a 2-atom Mo cluster on Si(100)-(2×1), with one NH2 and one H on each dimer, and every NH2 on the same side of the row, lowest form found, including any reaction with the surface by rev-vdW-DF2 (remark: the same calculation in r2SCAN+rVV10 missed its lab check; may include a change of the surface itself; an atom lies within the surface; includes the cost of raising sunken adatoms to the surface; it reacts with the surface, and a lower structure may well be missing) → binding energy per atom against isolated adatoms (positive if bound) 0.56 eV
4-atom Al cluster on TiN(111) capped by 1 ML NH occupying the N sites of the following layer, lowest-lying isomer found, unreacted with the support by GGA-PBEsol (remark: the same calculation in r2SCAN+rVV10 missed its lab check; an idealized termination) → binding energy per atom against isolated adatoms (positive if bound) -0.26 eV, energy to detach one atom as an isolated adatom -0.34 eV, energy per atom relative to the bulk metal 0.30 eV, binding energy per atom against free atoms (positive if bound) 3.51 eV, energy to split into adsorbed clusters of 2 and 2 atoms -0.53 eV
Ni_5/α-cristobalite SiO₂(101), F coverage 4.9 per nm², lowest-lying isomer found, unreacted with the support by GGA-PBEsol (remark: the same calculation in r2SCAN+rVV10 missed its lab check; an atom lies within the surface; includes the cost of raising sunken adatoms to the surface; a lower flat form between the capping groups may have been missed; the program warned about an electronic state; a cluster changed between flat and heaped in this method) → binding energy per atom against isolated adatoms (positive if bound) 1.35 eV, energy to detach one atom as an isolated adatom 1.89 eV
a 4-atom Al cluster on bare cubic TaN(100), distorted, lowest form found, unreacted with the surface by r²SCAN+rVV10 (remark: this method missed its lab check; a larger cell may hold a lower, longer shape; the program warned about an electronic state; the slab's magnetism may be an artefact; a soft, vacancy-free slab, unlike the real crystal) → binding energy per atom against isolated adatoms (positive if bound) 0.20 eV, energy to detach one atom as an isolated adatom 0.35 eV, energy per atom relative to the bulk metal 0.16 eV, binding energy per atom against free atoms (positive if bound) 3.58 eV, energy to split into adsorbed clusters of 2 and 2 atoms 0.32 eV